Formula; Space group; System; Functional; Remark; p-projected spin magnetization within the atom's PAW sphere [electrons]
monoclinic HfO2; P21/c, No. 14; In atom occupying a Hf lattice site paired with interstitial Cu, charge -1, spin 1/2, about C1 symmetry, nucleus: O with 4 Hf at 2.12 to 2.30 Å, 2.89 Å from the atom with the most spin; HSE06; this charge is never the stable one; 0.031
monoclinic ZrO2; P21/c, No. 14; Ir atom occupying a Zr lattice site, charge +3, spin 2, about C1 symmetry, nucleus: O with 1 Ir at 1.86 Å and 2 Zr at 2.20 to 2.26 Å, 1.86 Å from the atom with the most spin; HSE06; -; 0.242